Computed values

B2 Co1 Mo2 [No. 71] by vdW-DF-cx => D(E) averaged from about 0.2 eV below to about 0.2 eV above EF 0.540 states/eV per atom